First-principles data

alpha-quartz GeO₂ (P3₁21), H–H defect pair (Hᵢ–Hᵢ), lowest-energy configuration for each charge state by DD-r2SCAN (remark: the pair may not be bound; not checked against measurements) -> relaxation volume (charge +2, Fermi level at the valence band top) -2.3 Å³, relaxation volume (charge +2, Fermi level at the conduction band bottom) 12.8 Å³, slope of the formation energy with tensile biaxial strain in the (001) plane (charge +2, Fermi level at the valence band top) 30 meV/%, slope of the formation energy with tensile strain under uniaxial stress along [100] (charge +2, Fermi level at the valence band top, minimum over orientations) -2 meV/%, slope of the formation energy with tensile strain under uniaxial stress along [100] (charge +2, Fermi level at the valence band top, maximum over orientations) 35 meV/%
zircon-type HfSiO₄, Bi-on-Hf substitution (BiHf), lowest-energy configuration for each charge state by HSE06 (remark: not checked against measurements) -> relaxation volume (charge +1, Fermi level at the valence band top) 1.5 Å³, relaxation volume (charge +1, Fermi level at the conduction band bottom) 5.5 Å³, slope of the formation energy with tensile biaxial strain in the (001) plane (charge +1, Fermi level at the valence band top) -5 meV/%, slope of the formation energy with tensile strain under uniaxial stress along [100] (charge +1, Fermi level at the valence band top) -2 meV/%
ZrSi₂ (zirconium silicide) (Cmcm), P-on-Si substitution (PSi), Si (4c), 1NN: Si, 2.39 Å by r2SCAN -> relaxation volume (216-site supercell) -1.6 Å³, distance from the defect atom to the nearest Si atom 2.40 Å, displacement of the P defect atom from the center of its site 0.07 Å, Bader charge of the P defect atom -1.48 e
low quartz (SiO₂), Hf-on-Si substitution (HfSi), lowest-energy configuration for each charge state by r2SCAN (remark: not checked against measurements) -> relaxation volume (charge 0) 21.7 Å³, slope of the formation energy with tensile biaxial strain in the (001) plane (charge 0) -91 meV/%, slope of the formation energy with tensile strain under uniaxial stress along [100] (charge 0, minimum over orientations) -66 meV/%, slope of the formation energy with tensile strain under uniaxial stress along [100] (charge 0, maximum over orientations) 19 meV/%
VSi₂ (vanadium silicide) (P6₂22), Pt-on-vanadium substitution (Pt_{V}) by r2SCAN -> relaxation volume (243-site supercell) 3.2 Å³, distance from the defect atom to the nearest Si atom 2.57 Å, Bader charge of the Pt defect atom -1.30 e
wurtzite AlN (P6₃mc), B–Li defect pair (BAl–LiAl), lowest-energy configuration for each charge state by HSE06 (remark: not checked against measurements) -> relaxation volume (charge 0) -5.9 Å³, slope of the formation energy with tensile biaxial strain in the (001) plane (charge 0) 69 meV/%, slope of the formation energy with tensile strain under uniaxial stress along [100] (charge 0, minimum over orientations) 8 meV/%, slope of the formation energy with tensile strain under uniaxial stress along [100] (charge 0, maximum over orientations) 44 meV/%
monoclinic Ga₂O₃, Au-on-Ga substitution (AuGa), lowest-energy configuration for each charge state by HSE06 (remark: not checked against measurements) -> relaxation volume (charge +2, Fermi level at the valence band top) 4.2 Å³, relaxation volume (charge +2, Fermi level at the conduction band bottom) 19.0 Å³, slope of the formation energy with tensile biaxial strain in the (001) plane (charge +2, Fermi level at the valence band top) -59 meV/%, slope of the formation energy with tensile strain under uniaxial stress along [100] (charge +2, Fermi level at the valence band top) 11 meV/%
cubic GaAs, Ti interstitial defect (Tiᵢ), at the energy minimum of the migration path by PBEsol (remark: the same calculation in r2SCAN missed its lab check) -> relaxation volume (charge +1, Fermi level at the valence band top) 11.8 Å³, relaxation volume (charge +1, Fermi level at the conduction band bottom) 29.0 Å³
InGaZnO4 (P2/m), Sn on Ga's site next to Zn on Ga's site, with its cations ordered, in its lowest form at each charge by HSEsol (remark: not checked against measurements) -> relaxation volume (charge 0) 9.6 Å³, slope of the formation energy with tensile biaxial strain in the (001) plane (charge 0) -78 meV/%, slope of the formation energy with tensile strain under uniaxial stress along [100] (charge 0) -14 meV/%
wurtzite GaN (P63mc), Mg on Ga's site next to a vacancy of Ga, in the lowest form on its migration path by r2SCAN (remark: the pair may not be bound; a rival form or path lies close; an unsure charge correction; not checked against measurements) -> relaxation volume (charge -4, Fermi level at the valence band top) 8.6 Å³, relaxation volume (charge -4, Fermi level at the conduction band bottom) -14.3 Å³
rock-salt ZrN, H-on-N substitution (HN) by RPBE (remark: not checked against measurements) -> relaxation volume 0.0 Å³, slope of the formation energy with tensile biaxial strain in the (001) plane -1 meV/%, slope of the formation energy with tensile strain under uniaxial stress along [100] 0 meV/%
fcc Au, Ti substitutional (TiAu) by RPBE (remark: the same calculation in PBEsol missed its lab check) -> relaxation volume -1.9 Å³, slope of the formation energy with tensile biaxial strain in the (111) plane 8 meV/%, slope of the formation energy with tensile strain under uniaxial stress along [100] 1 meV/%
monoclinic HfO2 (P21/c), interstitial O, in its lowest form at each charge by DD-r2SCAN (remark: not checked against measurements) -> relaxation volume (charge +1, Fermi level at the valence band top) 7.4 Å³, relaxation volume (charge +1, Fermi level at the conduction band bottom) 8.7 Å³
rock-salt TiN, Ag-on-Ti substitution (AgTi) by RPBE (remark: not checked against measurements) -> relaxation volume 6.7 Å³, slope of the formation energy with tensile biaxial strain in the (001) plane -169 meV/%, slope of the formation energy with tensile strain under uniaxial stress along [100] -69 meV/%
A-La₂O₃, Fe-on-La substitution (FeLa), lowest-energy configuration for each charge state by HSE06 (remark: not checked against measurements) -> relaxation volume (charge 0) -2.1 Å³
intermetallic HfAl (Cmcm), Hf-on-Al antisite defect (HfAl) by r2SCAN -> relaxation volume (96-site supercell) 8.7 Å³
wurtzite ZnO, Na–vacancy defect pair (NaZn–VO), lowest-energy configuration for each charge state by r2SCAN (remark: not checked against measurements) -> relaxation volume (charge -1, Fermi level at the valence band top) -4.9 Å³, relaxation volume (charge -1, Fermi level at the conduction band bottom) -6.6 Å³, slope of the formation energy with tensile biaxial strain in the (001) plane (charge -1, Fermi level at the valence band top) 31 meV/%, slope of the formation energy with tensile strain under uniaxial stress along [100] (charge -1, Fermi level at the valence band top, minimum over orientations) -3 meV/%, slope of the formation energy with tensile strain under uniaxial stress along [100] (charge -1, Fermi level at the valence band top, maximum over orientations) 32 meV/%
CaF2-type NiSi₂, O interstitial defect (Oᵢ), at the energy minimum of the migration path by PBEsol (remark: not checked against measurements) -> relaxation volume 11.3 Å³
bixbyite In₂O₃ (Ia3̄), vanadium-on-In substitution, lowest-energy configuration for each charge state by DD-r2SCAN (remark: not checked against measurements) -> relaxation volume (charge +2, Fermi level at the valence band top) -6.0 Å³, relaxation volume (charge +2, Fermi level at the conduction band bottom) 5.4 Å³, slope of the formation energy with tensile biaxial strain in the (001) plane (charge +2, Fermi level at the valence band top, minimum over orientations) 42 meV/%, slope of the formation energy with tensile biaxial strain in the (001) plane (charge +2, Fermi level at the valence band top, maximum over orientations) 86 meV/%, slope of the formation energy with tensile strain under uniaxial stress along [110] (charge +2, Fermi level at the valence band top, minimum over orientations) -10 meV/%, slope of the formation energy with tensile strain under uniaxial stress along [110] (charge +2, Fermi level at the valence band top, maximum over orientations) 39 meV/%
RuSi (Pm-3m), interstitial Si, Si-Si dumbbell on Si's site, oriented about ⟨02-1⟩ by r2SCAN -> relaxation volume (108-site supercell) 24.7 Å³, Bader charge of the interstitial Si atom 1.35 e
Ti₂AlN (titanium aluminum nitride) (P6₃/mmc), Hᵢ migration, rate-limiting transition state for 3D diffusion, H adjacent to 1 N by r2SCAN (remark: rough, from a coarse k-mesh) -> relaxation volume 2.8 Å³
α-MoSi₂ (I4/mmm), Nb-on-Mo substitution (NbMo) by PBEsol (remark: not checked against measurements) -> relaxation volume 3.1 Å³, slope of the formation energy with tensile biaxial strain in the (001) plane -30 meV/%, slope of the formation energy with tensile strain under uniaxial stress along [100] -11 meV/%
beta-Si₃N₄, Si–vacancy defect pair (SiN–VN), lowest-energy configuration for each charge state by r2SCAN (remark: not checked against measurements) -> relaxation volume (charge +1, Fermi level at the valence band top) 10.6 Å³, relaxation volume (charge +1, Fermi level at the conduction band bottom) 12.9 Å³
WN (tungsten nitride) (Pm3̄m), one F atom captured by the N monovacancy, F with 4 W and 8 N neighbors by r2SCAN (remark: rough, from a coarse k-mesh) -> relaxation volume 3.4 Å³
C (Fd3̄m), Mg substitutional (MgC), lowest-energy configuration for each charge state by HSE06 -> relaxation volume (charge 0) 10.6 Å³, slope of the formation energy with tensile biaxial strain in the (001) plane (charge 0, minimum over orientations) -585 meV/%, slope of the formation energy with tensile biaxial strain in the (001) plane (charge 0, maximum over orientations) -529 meV/%, slope of the formation energy with tensile strain under uniaxial stress along [110] (charge 0, minimum over orientations) -323 meV/%, slope of the formation energy with tensile strain under uniaxial stress along [110] (charge 0, maximum over orientations) -257 meV/%
B1 MgO, Ga–vacancy defect pair (GaMg–VMg), at the energy minimum of the migration path by PBEsol (remark: a rival form or path lies close; not checked against measurements) -> relaxation volume (charge -1, Fermi level at the valence band top) 1.3 Å³, relaxation volume (charge -1, Fermi level at the conduction band bottom) -8.4 Å³
CsCl-type RuAl, Co-on-Al substitution (CoAl) by RPBE (remark: not checked against measurements) -> relaxation volume -1.6 Å³, local moment on the solute 1.8 μB, change in the total moment from the defect 2.9 μB, slope of the formation energy with tensile biaxial strain in the (001) plane 21 meV/%, slope of the formation energy with tensile strain under uniaxial stress along [100] 7 meV/%
zinc-blende SiGe, vanadium interstitial defect, ordered alloy, at the energy minimum of the migration path by r2SCAN (remark: not checked against measurements) -> relaxation volume (charge +2, Fermi level at the valence band top) 10.4 Å³, relaxation volume (charge +2, Fermi level at the conduction band bottom) 4.8 Å³
fluorite-type CoSi₂ (Fm3̄m), Nb–vacancy defect pair (NbCo–VCo), at the energy minimum of the migration path by RPBE (remark: a rival form or path lies close; not checked against measurements) -> relaxation volume 8.9 Å³
fcc Cu, Zn substitutional (ZnCu) by RPBE (remark: the same calculation in PBEsol missed its lab check) -> relaxation volume 2.1 Å³, slope of the formation energy with tensile biaxial strain in the (111) plane -22 meV/%, slope of the formation energy with tensile strain under uniaxial stress along [100] -3 meV/%
anatase TiO2 (I41/amd), Sb on Ti's site, in its lowest form at each charge by r2SCAN (remark: not checked against measurements) -> relaxation volume (charge +1, Fermi level at the valence band top) 5.9 Å³, relaxation volume (charge +1, Fermi level at the conduction band bottom) 5.3 Å³, slope of the formation energy with tensile biaxial strain in the (001) plane (charge +1, Fermi level at the valence band top) -22 meV/%, slope of the formation energy with tensile strain under uniaxial stress along [100] (charge +1, Fermi level at the valence band top) -9 meV/%
diamond cubic Si (Fd-3m), interstitial C, in its lowest form at each charge by HSE06 -> relaxation volume (charge -1, Fermi level at the valence band top) 6.0 Å³, relaxation volume (charge -1, Fermi level at the conduction band bottom) 8.8 Å³, slope of the formation energy with tensile biaxial strain in the (001) plane (charge -1, Fermi level at the valence band top, minimum over orientations) -144 meV/%, slope of the formation energy with tensile biaxial strain in the (001) plane (charge -1, Fermi level at the valence band top, maximum over orientations) 151 meV/%, slope of the formation energy with tensile strain under uniaxial stress along [110] (charge -1, Fermi level at the valence band top, minimum over orientations) -70 meV/%, slope of the formation energy with tensile strain under uniaxial stress along [110] (charge -1, Fermi level at the valence band top, maximum over orientations) 119 meV/%